DFT results

Crystal, Symmetry, Functional, Calculated electronic band gap [eV]
cubic sodium hexafluoroscandate, #225, HSE06, 7.83
monoclinic ordered Ta0.75Nb0.25N, #8, LDA, 0.00